DFT results

Within LAK on r2SCAN geometries, an O atom (bonded to 3 Ga; 2.92 Å from the defect) at an O vacancy holding one H (charge -1; as H on metal; the missing O was bonded to 3 Ga; nearest metals Ga at 1.5 Å, Ga at 1.8 Å, Ga at 2.2 Å, Ga at 3.3 Å and Ga at 3.4 Å) in amorphous form of Ga2O3 (remark: such values missed their lab check; a learned potential made the glass; metals trap two of the electrons) is found to have a ¹⁷O quadrupolar coupling constant C_Q of 5.57 MHz.
An O atom (bonded to 1 In and 2 Ga; to 1 In and 3 Ga without the defect; 3.58 Å from the defect) at interstitial H (charge +1; as a hydroxyl; nearest metals Ga at 2.3 Å, Ga at 2.5 Å, In at 2.7 Å, In at 2.8 Å and Ga at 3.3 Å) in amorphous In-Ga oxide (In:Ga = 1:1) was studied in LAK on r2SCAN geometries (remark: such values missed their lab check; a learned potential made the glass; includes a lasting rearrangement of the glass), where its ¹⁷O quadrupolar coupling constant C_Q equals 4.86 MHz.
Within HSE06 on r2SCAN geometries, an O atom (bonded to 2 In and 1 Ga; 3.21 Å from the defect) at an O vacancy (charge +2; the missing O was bonded to 1 In and 2 Ga; nearest metals Ga at 2.1 Å, In at 2.2 Å, Ga at 2.6 Å, Ga at 2.8 Å and In at 3.6 Å) in amorphous InGaO_x (In/Ga = 2/1) (remark: such values missed their lab check; a learned potential made the glass; includes a lasting rearrangement of the glass; the sign means little, as η is near 1) is found to have a ¹⁷O quadrupolar coupling constant C_Q of -5.20 MHz.
Within DFT (r2SCAN), an O atom (bonded to 1 In and 3 Zn; 3.76 Å from the defect) at interstitial H (charge -1; as a hydroxyl; nearest metals Zn at 2.3 Å, In at 2.4 Å, Zn at 2.5 Å, Zn at 2.6 Å and In at 3.1 Å) in amorphous InZnO_x (In/Zn = 1/2) (remark: such values missed their lab check; a learned potential made the glass; it may ionize in a larger cell; metals trap two of the electrons, and in HSE06 such forms are almost never as stable as charge +1; includes a lasting rearrangement of the glass) is found to have a ¹⁷O quadrupolar coupling constant C_Q of -2.51 MHz and an electric-field-gradient (EFG) asymmetry η of 0.58.
An O atom (bonded to 4 In; 2.81 Å from the defect) at an O vacancy holding one H (charge +1; as H on metal; the missing O was bonded to 2 In and 1 Ga; nearest metals In at 1.8 Å, In at 2.2 Å, Ga at 2.8 Å, In at 3.2 Å and In at 3.6 Å) in amorphous In-Ga-Zn oxide (In:Ga:Zn = 10:1:1) was studied in HSE06 on r2SCAN geometries (remark: such values missed their lab check; a learned potential made the glass), where its ¹⁷O quadrupolar coupling constant C_Q equals 3.06 MHz.
An O atom (of a hydroxyl; neighbours Zn at 2.01 Å (which has 4 O), Zn at 2.10 Å (5 O), Zn at 2.11 Å (4 O); H at 0.974 Å; 0.97 Å from the defect) at interstitial H (charge -1; as a hydroxyl; nearest metals Zn at 2.4 Å, Zn at 2.4 Å, Zn at 2.6 Å, Zn at 2.8 Å and In at 2.9 Å) in amorphous InZnO_x (In/Zn = 1/5) was studied in DFT (r2SCAN) (remark: such values missed their lab check; a learned potential made the glass; it may ionize in a larger cell; metals trap two of the electrons, and in HSE06 such forms are almost never as stable as charge +1), where its ¹⁷O quadrupolar coupling constant C_Q equals -5.99 MHz and its electric-field-gradient (EFG) asymmetry η equals 0.44.
An O atom (bonded to 4 Zn at 1.93 to 2.00 Å) in amorphous In-Ga-Zn oxide (In:Ga:Zn = 1:3:6) (defect-free, quenched sample 6) was studied in DFT (r2SCAN) (remark: such values missed their lab check; a learned potential made the glass), where its ¹⁷O quadrupolar coupling constant C_Q equals -2.69 MHz and its electric-field-gradient (EFG) asymmetry η equals 0.85.
An O atom (bonded to 2 In and 2 Zn; 2.66 Å from the defect) at an O vacancy with one H 2.1 Å away (charge -1; as H on metal; the missing O was bonded to 1 Ga and 3 Zn; the metals nearest to the vacant site are Ga at 1.5 Å, Zn at 1.7 Å, Zn at 1.8 Å, Zn at 2.0 Å and Zn at 3.3 Å) in amorphous oxide with a metal composition of In:Ga:Zn = 1:1:2 was studied in LAK on r2SCAN geometries (remark: such values missed their lab check; a learned potential made the glass; it may ionize in a larger cell; metals trap two of the electrons, and in HSE06 such forms are almost never as stable as charge +1), where its ¹⁷O quadrupolar coupling constant C_Q equals 1.58 MHz.
An O atom (bonded to 3 In and 1 Ga; 3.88 Å from the defect) at interstitial H (charge -1; as a hydroxyl; nearest metals In at 2.4 Å, Ga at 2.5 Å, In at 2.8 Å, In at 2.8 Å and In at 3.2 Å) in amorphous In-Ga-Zn oxide (In:Ga:Zn = 2:1:1) was studied in DFT (r2SCAN) (remark: such values missed their lab check; a learned potential made the glass; it may ionize in a larger cell; metals trap two of the electrons, and in HSE06 such forms are almost never as stable as charge +1; includes a lasting rearrangement of the glass; the sign means little, as η is near 1), where its ¹⁷O quadrupolar coupling constant C_Q equals 2.22 MHz and its electric-field-gradient (EFG) asymmetry η equals 0.98.
An O atom (bonded to 3 In and 1 Zn; 3.48 Å from the defect) at interstitial H (charge +1; as a hydroxyl; nearest metals Zn at 2.4 Å, Zn at 2.5 Å, In at 2.6 Å, In at 2.9 Å and Zn at 2.9 Å) in amorphous In-Zn oxide (In:Zn = 1:3) was studied in HSE06 on r2SCAN geometries (remark: such values missed their lab check; a learned potential made the glass; includes a lasting rearrangement of the glass), where its ¹⁷O quadrupolar coupling constant C_Q equals 2.60 MHz.
An O atom (bonded to 3 Ga at 1.81 to 2.14 Å) in amorphous Ga-Zn oxide (Ga:Zn = 5:1) (defect-free, quenched sample 7) was studied in HSE06 on r2SCAN geometries (remark: such values missed their lab check; a learned potential made the glass), where its ¹⁷O quadrupolar coupling constant C_Q equals 3.62 MHz.
An O atom (bonded to 2 In and 1 Ga; 2.47 Å from the defect) at interstitial H (charge +1; as a hydroxyl; nearest metals In at 2.6 Å, In at 2.7 Å, In at 2.7 Å, In at 3.0 Å and In at 3.1 Å) in amorphous oxide with a metal composition of In:Ga:Zn = 4:1:1 was studied in DFT (r2SCAN) (remark: such values missed their lab check; a learned potential made the glass), where its ¹⁷O quadrupolar coupling constant C_Q equals 3.46 MHz and its electric-field-gradient (EFG) asymmetry η equals 0.66.
An O atom (bonded to 1 In, 1 Ga and 1 Zn at 1.86 to 2.09 Å) in amorphous In-Ga-Zn oxide (In:Ga:Zn = 1:1:4) (defect-free, quenched sample 5) was studied in DFT (r2SCAN) (remark: such values missed their lab check; a learned potential made the glass), where its ¹⁷O quadrupolar coupling constant C_Q equals 3.62 MHz and its electric-field-gradient (EFG) asymmetry η equals 0.42.
An O atom (bonded to 2 In, 1 Ga and 1 Zn at 1.94 to 2.22 Å) in amorphous oxide with a metal composition of In:Ga:Zn = 1:2:1 (defect-free, melt-quenched sample 8) was studied in DFT (r2SCAN) (remark: such values missed their lab check; a learned potential made the glass), where its ¹⁷O quadrupolar coupling constant C_Q equals -2.07 MHz and its electric-field-gradient (EFG) asymmetry η equals 0.70.
An O atom (bonded to 2 In and 1 Ga; to 3 In and 1 Ga without the defect; 3.50 Å from the defect) at interstitial H (charge +1; as a hydroxyl; nearest metals Ga at 2.5 Å, In at 2.5 Å, Ga at 2.7 Å, In at 2.7 Å and Ga at 3.0 Å) in amorphous InGaO_x (In/Ga = 3/1) was studied in HSE06 on r2SCAN geometries (remark: such values missed their lab check; a learned potential made the glass; includes a lasting rearrangement of the glass), where its ¹⁷O quadrupolar coupling constant C_Q equals 5.00 MHz.
Within LAK on r2SCAN geometries, an O atom (bonded to 3 Ga; 3.97 Å from the defect) at an O vacancy with two H 4.2 and 7.2 Å away (charge +2; as one H on metal and a hydroxyl; the missing O was bonded to 3 Ga; the metals nearest to the vacant site are Ga at 1.9 Å, Ga at 2.2 Å, Ga at 2.3 Å, Ga at 3.0 Å and Ga at 3.0 Å) in amorphous InGaO_x (In/Ga = 1/5) (remark: such values missed their lab check; a learned potential made the glass) is found to have a ¹⁷O quadrupolar coupling constant C_Q of 2.96 MHz.
An O atom (bonded to 1 In and 2 Ga; to 3 Ga without the defect; 2.63 Å from the defect) at an O vacancy holding one H (charge -1; as H on metal; the missing O was bonded to 1 In, 1 Ga and 1 Zn; nearest metals Zn at 1.7 Å, In at 1.9 Å, Ga at 2.3 Å, Ga at 2.6 Å and Ga at 3.1 Å) in amorphous InGaZnO4 was studied in HSE06 on r2SCAN geometries (remark: such values missed their lab check; a learned potential made the glass; it may ionize in a larger cell; metals trap two of the electrons, and in HSE06 such forms are almost never as stable as charge +1), where its ¹⁷O quadrupolar coupling constant C_Q equals 5.72 MHz.
An O atom (bonded to 1 In and 2 Zn; 2.91 Å from the defect) at interstitial H (charge +1; as a hydroxyl; nearest metals In at 2.6 Å, In at 2.7 Å, In at 2.8 Å, Zn at 3.0 Å and In at 3.1 Å) in amorphous In-Zn oxide (In:Zn = 1:1) was studied in HSE06 on r2SCAN geometries (remark: such values missed their lab check; a learned potential made the glass), where its ¹⁷O quadrupolar coupling constant C_Q equals 4.65 MHz.
An O atom (bonded to 2 In and 1 Ga; 2.99 Å from the defect) at interstitial H (charge +1; as a hydroxyl; nearest metals Ga at 2.4 Å, In at 2.5 Å, Ga at 2.5 Å, Ga at 2.8 Å and Ga at 3.0 Å) in amorphous In-Ga-Zn oxide (In:Ga:Zn = 2:3:1) was studied in DFT (r2SCAN) (remark: such values missed their lab check; a learned potential made the glass; includes a lasting rearrangement of the glass), where its ¹⁷O quadrupolar coupling constant C_Q equals 6.00 MHz and its electric-field-gradient (EFG) asymmetry η equals 0.66.
An O atom (bonded to 4 Zn at 1.89 to 2.12 Å) in amorphous GaZnO_x (Ga/Zn = 1/2) (defect-free, melt-quenched sample 4) was studied in HSE06 on r2SCAN geometries (remark: such values missed their lab check; a learned potential made the glass; the sign means little, as η is near 1), where its ¹⁷O quadrupolar coupling constant C_Q equals 2.19 MHz.
An O atom (bonded to 1 In and 3 Zn; 3.87 Å from the defect) at interstitial H (charge -1; as a hydroxyl; nearest metals Zn at 2.5 Å, In at 2.5 Å, Zn at 2.5 Å, In at 2.9 Å and Zn at 3.1 Å) in amorphous InZnO_x (In/Zn = 2/1) was studied in DFT (r2SCAN) (remark: such values missed their lab check; a learned potential made the glass; it may ionize in a larger cell; metals trap two of the electrons, and in HSE06 such forms are almost never as stable as charge +1), where its ¹⁷O quadrupolar coupling constant C_Q equals 1.98 MHz and its electric-field-gradient (EFG) asymmetry η equals 0.49.
Within LAK on r2SCAN geometries, an O atom (bonded to 3 Ga; 3.65 Å from the defect) at interstitial H (charge -1; as a hydroxyl; nearest metals Ga at 2.5 Å, Ga at 2.6 Å, In at 2.7 Å, In at 3.2 Å and Ga at 3.2 Å) in amorphous InGaO_x (In/Ga = 1/2) (remark: such values missed their lab check; a learned potential made the glass; metals trap two of the electrons, and in HSE06 such forms are almost never as stable as charge +1) is found to have a ¹⁷O quadrupolar coupling constant C_Q of 4.52 MHz.
Within DFT (r2SCAN), an O atom (bonded to 2 In and 1 Ga; to 2 In, 1 Ga and 1 Zn without the defect; 3.06 Å from the defect) at interstitial H (charge -1; as a hydroxyl; nearest metals Zn at 2.5 Å, Ga at 2.7 Å, Zn at 2.7 Å, In at 2.9 Å and In at 2.9 Å) in amorphous oxide with a metal composition of In:Ga:Zn = 2:1:3 (remark: such values missed their lab check; a learned potential made the glass; it may ionize in a larger cell; metals trap two of the electrons, and in HSE06 such forms are almost never as stable as charge +1; includes a lasting rearrangement of the glass) is found to have a ¹⁷O quadrupolar coupling constant C_Q of 4.21 MHz and an electric-field-gradient (EFG) asymmetry η of 0.28.
An O atom (bonded to 1 In, 1 Ga and 2 Zn; 2.15 Å from the defect) at an O vacancy (charge +2; the missing O was bonded to 1 In, 1 Ga and 1 Zn; nearest metals Ga at 1.9 Å, Zn at 2.0 Å, In at 2.6 Å, Ga at 3.3 Å and Ga at 3.3 Å) in amorphous oxide with a metal composition of In:Ga:Zn = 2:1:2 was studied in LAK on r2SCAN geometries (remark: such values missed their lab check; a learned potential made the glass; includes a lasting rearrangement of the glass), where its ¹⁷O quadrupolar coupling constant C_Q equals 2.83 MHz.